{"formula": "LaCl3(10-10)", "case": "reaction La(SMe2)* + 3 Cl* → La vacancy + LaCl3(SMe2)(g) at a top La atom (originally bonded to 8 Cl), 1.96 nm² cell", "xc": "HSE06-D3(BJ)//r2SCAN+rVV10", "remark": "not checked against measurements", "energy required for desorption of the etch product [eV]": 5.07}
{"formula": "α-AlF3(01-12) at the hexacoordinated surface site", "case": "reaction Al(NMe2)3* → Al vacancy + Al(NMe2)3(g) at a top Al atom (originally bonded to 6 F), 1.92 nm^2 surface supercell", "xc": "r2SCAN+rVV10", "remark": "not checked against measurements", "energy required for desorption of the etch product [eV]": 5.14}